With DFT-LDA, we obtain for Ag6BiSbO8 (R3) a density of states within about 0.4 eV of the Fermi level of 0.385 states/eV per atom.
With GGA-PBEsol, we obtain for Mo2WAl3O12 (C2/m) a density of states within about 0.4 eV of the Fermi level of 0.170 states/eV per atom.
Calculations on Ta2MoWSi2C6 (Cm, no. 8) (+1.2% (001) biaxial strain) with vdW-DF-cx yield a density of states within about 0.4 eV of the Fermi level of 0.426 states/eV per atom.
With TASK, we obtain for MnV5B8 (C2, no. 5) a density of states within about 0.4 eV of the Fermi level of 0.319 states/eV per atom, a spin polarisation near the Fermi level of 2.94 % and a largest spin moment on one atom of 2.801 μB.
With mBEEF, we obtain for Ca2FeRu3Si2P2 (C2, no. 5) a density of states within about 0.4 eV of the Fermi level of 0.488 states/eV per atom.
Calculations on 5H-BaVO3 with GGA-PBEsol yield a density of states within about 0.4 eV of the Fermi level of 0.362 states/eV per atom.
With GGA-PBEsol, we obtain for Ag3Te6BrCl2 (P1) (at 1.5 GPa) (remark: doubtful: the average over energy may be far from the value at the Fermi level itself, and can even change the other way) a density of states within about 0.4 eV of the Fermi level of 0.253 states/eV per atom.
With TM, we obtain for NbW3S5Te3 (P3m1, no. 156) a density of states within about 0.4 eV of the Fermi level of 0.288 states/eV per atom.
Calculations on Pb4GeSi7 (P3m1, no. 156) with GGA-PBEsol yield a density of states within about 0.4 eV of the Fermi level of 0.411 states/eV per atom.
With EV93, we obtain for WHfS2Te2 (P-3m1, no. 164) (-1.5% biaxial strain parallel to (0001), zero out-of-plane strain) a density of states within about 0.4 eV of the Fermi level of 0.425 states/eV per atom.
Calculations on Ga3B5N6Sb2 (Pm, no. 6) with optPBE-vdW yield a density of states within about 0.4 eV of the Fermi level of 0.123 states/eV per atom.
With WC, we obtain for Fe8Au (Immm, no. 71) (ferromagnetic) a density of states within about 0.4 eV of the Fermi level of 0.963 states/eV per atom, a spin polarisation near the Fermi level of -5.60 % and a largest spin moment on one atom of 2.446 μB.
Calculations on Gd2Mn2O7 (C2/m) (-3.6% uniaxial strain along [100], other dimensions held) with GGA-PBEsol yield a density of states within about 0.4 eV of the Fermi level of 0.322 states/eV per atom, a spin polarisation near the Fermi level of 82.66 %, a largest spin moment on one atom of 6.820 μB, an energy relative to the unstrained cell of 13.93 meV/atom and a uniaxial stress, positive in tension of -8.255 GPa.
Calculations on Sc6P4SeS (C2, no. 5) with vdW-DF3-opt1 yield a density of states within about 0.4 eV of the Fermi level of 0.318 states/eV per atom.
With r2SCAN meta-GGA, we obtain for Nb15Mo (Cmmm) a density of states within about 0.4 eV of the Fermi level of 1.283 states/eV per atom.
With GGA-PBEsol, we obtain for CoSnNi6 (P4/mmm, no. 123) a density of states within about 0.4 eV of the Fermi level of 1.140 states/eV per atom, a spin polarisation near the Fermi level of -50.78 % and a largest spin moment on one atom of 1.726 μB.